Compound & Symmetry & Functional & CBM effective mass [m₀] \\
\hline
AcZnPuO6 & P312 & DFT (r2SCAN) & 7.20 \\
AuMgKSe$_{2}$ & Cmme, no. 67 & r2SCAN+rVV10 & 0.37 \\
GeO2 & P6322 & DFT (r2SCAN) & 0.47 \\
LiPuHfS4 & Imma & DFT (r2SCAN) & 0.43 \\
Al$_{14}$Ca$_{12}$O$_{33}$ & I$\bar{4}$, no. 82 & DFT (r2SCAN) & 0.55 \\
LiNa$_{5}$O$_{2}$Se & P4/mmm, no. 123 & DFT (r2SCAN) & 0.41 \\
monoclinic Na3ScRh2O6 & C2/m, #12 & DFT (r2SCAN) & 1.90 \\
Sc$_{5}$AgS$_{8}$ & F$\bar{4}$3m, no. 216 & DFT (r2SCAN) & 0.78 \\
CuK$_{2}$Br$_{3}$ & Pnma, no. 62 & r2SCAN+rVV10 & 0.36 \\
BiScO4 & P2/c & DFT (r2SCAN) & 0.44 \\
K3YNp2S6 & C2/m & r2SCAN+rVV10 & 0.42 \\
TiGa$_{4}$O$_{8}$ & C2/m, no. 12 & DFT (r2SCAN) & 2.00 \\
Sb$_{2}$SeS$_{2}$ & C2/m, no. 12 & r2SCAN+rVV10 & 0.37 \\
CuF$_{2}$ & Pbcn, no. 60 & DFT (r2SCAN) & 4.80 \\
GaMnRbF$_{6}$ & P312, no. 149 & r2SCAN+U & 0.59 \\
Mg$_{3}$NF$_{3}$ & Pm$\bar{3}$m, no. 221 & DFT (r2SCAN) & 0.42 \\
Ag$_{2}$CmO$_{4}$ & C2/c, no. 15 & DFT (r2SCAN) & 1.40 \\
ZnSrOS & P2$_{1}$2$_{1}$2$_{1}$, no. 19 & DFT (r2SCAN) & 0.31 \\
RhKSeS & R3m, no. 160 & DFT (r2SCAN) & 0.44 \\
Ti$_{2}$Rb$_{2}$O$_{5}$ & C2/m, no. 12 & DFT (r2SCAN) & 3.50 \\
RuTlO$_{4}$Cl & C2/m, no. 12 & r2SCAN+rVV10 & 4.30 \\
Se & C2/m, no. 12 & r2SCAN+rVV10 & 0.30 \\
orthorhombic SiS$_{2}$ & - & r2SCAN+rVV10 & 0.91 \\
Bi$_{2}$HgRb$_{4}$ & R$\bar{3}$m, no. 166 & r2SCAN+rVV10 & 0.23 \\